1. Ta(NtBu)(NEt2)3 adsorbed on a free monolayer of MoS2, with one top S in 16 missing, coverage 0.72 per nm², intact: r²SCAN+rVV10 (remark: the gap nearly closes, so it's sensitive to the cell and method) minimum nonbonded H(ads)···S(surf) distance 2.68 Å